Within r2SCAN, kroehnkite Na$_2$Cu(SO$_4$)$_2$·2H$_2$O is found to have an effective mass of electrons along the crystallographic b axis of 26 m_e and an electron effective mass m$_e$* at 4° from c of 29 m_e. Within r2SCAN, Nb$_2$Fe$_3$Sn [P6$_3$/mmc] is found to have a 11 component of the elastic stiffness tensor in Voigt notation of 274 GPa, a 12 component of the elastic stiffness tensor in Voigt notation of 104 GPa, a 13 component of the elastic stiffness tensor in Voigt notation of 98.7 GPa, a 33 component of the elastic stiffness tensor in Voigt notation of 260 GPa and a 44 component of the elastic stiffness tensor in Voigt notation of 52.6 GPa. Within r²SCAN+rVV10, RbLiOsBr6 [P312] is found to have a Li quadrupolar coupling magnitude of 0.016 MHz, a highest-frequency Li NQR line of 0.008 MHz, an EFG V$_{zz}$ (Br) of 38.2 ×10²¹ V/m², a Br quadrupolar asymmetry parameter η$_Q$ of 0.20, a Br quadrupolar coupling magnitude of 285 MHz and a highest-frequency Br NQR line of 144 MHz. Within r2SCAN, CaCF [C2/m] is found to have a ΔH$_f$ of -2.18 eV/atom. Pd$_5$Au$_2$Te [I4/mmm] was studied in r2SCAN, where its real relative permittivity (n² − k²) at 633 nm equals -7.6 and its imaginary part of the dielectric function at 633 nm equals 23. Al8CeFe4 [I4/mmm] was studied in r2SCAN, where its mean interband ε″ (800–2500 nm) equals 42. Ba$_8$Ga$_2$Sn [C2/m] was studied in r2SCAN, where its 5s orbital population per Sn atom (occupied states) equals 1.8, its E$_F$-referenced center of mass of the occupied Sn 5s partial DOS equals -6.68 eV, its 5p orbital population per Sn atom (occupied states) equals 4.2 and its E$_F$-referenced center of mass of the occupied Sn 5p partial DOS equals -1.34 eV. Cu2AlBr6 [C2/m] was studied in r²SCAN+U+rVV10, where its net spin moment equals 0.00 μ_B/atom. Cu$_2$AuBr$_8$ [C2/m] was studied in r²SCAN+U+rVV10, where its computed lowest direct bandgap equals 0.30 eV and its computed band gap including spin-orbit coupling equals 0.18 eV. YSc$_2$Ag$_6$ [C2/m] was studied in r2SCAN, where its ΔH$_f$ equals -0.22 eV/atom. Cs2TaBr4F2 [C2/m] was studied in r²SCAN+rVV10, where its EFG V$_{zz}$ (Cs) equals -1.95 ×10²¹ V/m², its Cs quadrupolar asymmetry parameter η$_Q$ equals 0.66, its Cs quadrupolar coupling magnitude equals 0.162 MHz, its highest-frequency Cs NQR line equals 0.033 MHz, its EFG V$_{zz}$ (Ta) equals -25.0 ×10²¹ V/m² and its Ta quadrupolar asymmetry parameter η$_Q$ equals 0.07. AgTe$_4$Se$_7$ [Cm] was studied in r²SCAN+rVV10, where its distance between the nearest silver and selenium atoms equals 2.61 Å and its distance between the nearest tellurium and selenium atoms equals 2.72 Å. Within r2SCAN, MnPdCu$_6$ [P-6m2] is found to have a Pd quadrupolar coupling magnitude of 28.9 MHz and a highest-frequency Pd NQR line of 8.66 MHz. AlPuF$_6$ [Fm-3m] was studied in r2SCAN, where its splitting between the top valence band and the next same-spin band equals 0.00 eV. Within r2SCAN, Zr$_2$Rh$_4$Zn$_3$ [C2/m] is found to have a position of the reflectivity dip of 420 nm and a R$_{min}$ at the reflectivity dip of 46 %. In the lab, GeS2 (phase not stated) shows a band gap of 3.4 eV. Within HSE06, GeS2 [P42/nmc] is found to have a computed lowest direct bandgap of 2.45 eV and a computed band gap including spin-orbit coupling of 2.27 eV. Within r²SCAN shifted to the HSE06 gap, LiAgO2 [P42/mmc] is found to have a computed absorption onset relative to the band gap of 0.98 eV, a direct absorption edge (α = 10 μm⁻¹) of 3.26 eV, a direct absorption coefficient at 589 nm of 0.00 per μm and a limiting efficiency of a 0.5-micrometre-thick solar cell based on the direct absorption spectrum of 2.4 %. Within r²SCAN+U, Rb$_3$ZnNi$_2$F$_9$ [P-3m1] is found to have an in-plane (ab) hole effective mass of 20 m_e and a m$_h$* (∥ c) of 28 m_e. Experimentally, CaO2 (tetragonal, I4/mmm) has a refractive index of 1.895 (at 589 nm). CaO$_2$ [Pna2$_1$] was studied in r²SCAN shifted to the HSE06 gap, where its n$_a$(589 nm) equals 1.74, its b-axis refractive index at 589 nm equals 1.73 and its index of refraction for c-polarized light (589 nm) equals 1.82. Within r²SCAN+rVV10, Ra2BeSb2 [Ibam] is found to have a mean atomic volume of 36.1 Å3/atom. Within HSE06, CsGaCr$_2$O$_8$ [P-3m1] is found to have a computed lowest direct bandgap of 3.93 eV and a computed band gap including spin-orbit coupling of 3.87 eV. Within r²SCAN+U+rVV10, NaCrBr$_4$ [C2/m] is found to have a computed VBM–CBM gap of 1.26 eV. Within r2SCAN, Eu$_7$Au$_3$ [P6$_3$mc] is found to have a net spin moment of 5.22 μ_B/atom. Within r2SCAN, Ba$_2$Ni$_2$Ag [Immm] is found to have a volume-normalized absorption cross section of a small nanosphere in water (400–700 nm) of 19 μm²/μm³ and a volume-normalized absorption cross section of a small nanosphere in water (700–1350 nm) of 6.1 μm²/μm³.